DFT results

When an atomic S adsorbate on the (0001)-oriented surface of ruthenium (P63/mmc) (unreconstructed, with the B step (close-packed, with a triangular microfacet), on the vicinal (01-19) surface with terraces 10.5 Å wide on average, between A and B steps in turn, one S per 8.1 Å of step, with S at the step, bonded to 1 Ru of the step's foot, 2 Ru of the terrace and 2 Ru of the step's edge) is calculated with GGA-PBEsol (remark: not checked against measurements), the ΔE vs. lowest-energy terrace site is 0.04 eV.